ZnS (space group P63mc), +1.5% uniaxial strain along [0001]
functional: DFT-PBEsol
mean electron mass: 0.17 m_e
experiment: unstrained ZnS (hexagonal (C6v)): electron mass 0.28 m_e (single crystal)

Ca2TiSiO6 (space group P4/mmm), P4/mmm order with 67% unlike pairs
functional: rigid-ion Morse (force field)
energy relative to the Fm-3m order: 3.910 meV/atom